Simulation summary

compound; case; functional; remark; Cu 2p3/2 core-level binding energy (CLBE, Fermi-level reference, aligned to one measured peak) [eV]; Cu 2p3/2 binding energy shift relative to the substrate peak [eV]
adsorbate-free Cu(111); "surface Cu atom (bonded to 9 Cu, and to O of the adsorbate; 0.1 Å above the adsorbate-free surface's top heavy atom; one of 2 alike) beside intact adsorbed SiMe2(OMe)2, coverage 1.14 per nm²"; RPBE ΔSCF on r²SCAN+rVV10 geometries; its lab check passed, but had no case like this; 932.46; -0.35